DFT results

When Ga3N2As in I-4m2 is calculated with r²SCAN-L, the volume is 15 Å³ per atom. We ran rVV10 on VSn2S4Se2 in Cm (spins alternating (001) planes) and found that its volume is 24 Å³ per atom. We ran HSE06+D3 on C2H4N2S2 in P2_1/c and found that its volume is 13 Å³ per atom. When Pt5Ni3 in R-3m is calculated with EAM (force field), the volume is 13 Å³ per atom.